Calculated properties

compound	symmetry	case	functional	calculated bandgap [eV]
NiCoRu (100)	P2<sub>1</sub>/m	8.7 Å thick film	RPBE	0.00
Cd<sub>2</sub>MgSeTe<sub>2</sub> (11-20)	P3m1	8.9 Å thick film	HSE06@PBE	2.43